| formula | space group | theory | undoped conductivity σ along lattice vector c divided by scattering time τ at 300 K [×10¹⁸ per Ω m s] | undoped conductivity σ along lattice vector c divided by scattering time τ at 600 K [×10¹⁸ per Ω m s] | undoped conductivity σ along lattice vector c divided by scattering time τ at 900 K [×10¹⁸ per Ω m s] |
|---|---|---|---|---|---|
| RbC8 | Fddd | HSE06+SOC | 28 | 27 | 27 |